- pristine (100) surface of TiN, Co(CO)3(NO) adsorbed on a full inhibitor layer of aniline (bound by aniline → C6H6N* + ½ H2; 4.5 per nm²), less one molecule per cell,, 1.78 nm² periodic slab model: transition-state theory on r²SCAN+rVV10 (remark: not checked against measurements; it binds more strongly between the inhibitors; rates may be too high at low temperature; with estimated vibrations) molecular desorption activation energy from the local Arrhenius slope at 250 °C 0.42 eV, log₁₀ of the Arrhenius prefactor for desorption of the intact molecule, in s⁻¹, at 250 °C 16.8, log10 k_des (k_des in s⁻¹) for desorption of the intact molecule at 150 °C 11.7, log10 k_des (k_des in s⁻¹) for desorption of the intact molecule at 250 °C 12.7
- amorphous HfO₂ with 6.7 OH/nm², reaction O-H* + Hf(NMe2)4 → O-Hf(NMe2)3* + HNMe2 (Hf(NMe2)4 = tetrakis(dimethylamido)hafnium) at a full inhibitor layer of FC6H4NH2 (bound by FC6H4NH2 + OH* → C6H5NF* + H2O; 3.3 per nm²), less one molecule per cell,, 1.19 nm² periodic slab, gas held at 10 Pa: transition-state theory on r²SCAN+rVV10 (remark: not checked against measurements; one patch of a glass that a learned potential made; with estimated vibrations) log10 of the net rate per site in s⁻¹ at 150 °C, ignoring competing reactions -0.2, log10 of the net rate per site in s⁻¹ at 250 °C, ignoring competing reactions -1.4, log10 of the net rate per site in s⁻¹ at 350 °C, ignoring competing reactions -2.1
- W(110)-(2×1)-O (0.5 ML, threefold hollow sites), reaction Ru(EtCp)2 → C14H17Ru* + H* (by C-H scission, with the H going to the surface's O; Ru(EtCp)2 = bis(ethylcyclopentadienyl)ruthenium), 1.13 nm² periodic slab model: rev-vdW-DF2//r²SCAN+rVV10 (remark: not checked against measurements) final-state energy with products adsorbed, relative to reactants at infinite separation -0.62 eV
- methyl-terminated amorphous SiO₂ with residual OH (2.8 Si-CH₃ and 1.4 OH per nm²), a model of SiOCH, reaction C3H9Si* + HNMe2 → C5H15NSi + H* (HNMe2 = dimethylamine) at a full inhibitor layer of (dimethylamino)trimethylsilane (bound by SiMe3(NMe2) + H* → SiC3H9* + C2H7N; 0.7 per nm²), 1.45 nm² periodic slab model: ωB97M-V//r²SCAN+rVV10 (remark: r2SCAN+rVV10 missed its lab check on layers' densities and losses; one patch of a glass that a learned potential made; the slab may have a lower form) final-state energy with products adsorbed, relative to reactants at infinite separation 0.28 eV, E(separated products) − E(separated reactants) 1.03 eV, ΔE_des (gaseous product) 0.76 eV
- clean ruthenium (0001) surface, reaction [C6H6N]* + CoCp2 → C5H5* + [C6H6N]Co(C5H5)* (CoCp2 = bis(cyclopentadienyl)cobalt) at a full inhibitor layer of aniline (bound by aniline → C6H6N* + ½ H2; 1.9 per nm²), 1.57 nm² periodic slab, gas held at 10 Pa: transition-state theory on rev-vdW-DF2//r²SCAN+rVV10 (remark: not checked against measurements; with estimated vibrations) log10 of the rate constant from the adsorbed state in s⁻¹ at 250 °C 6.5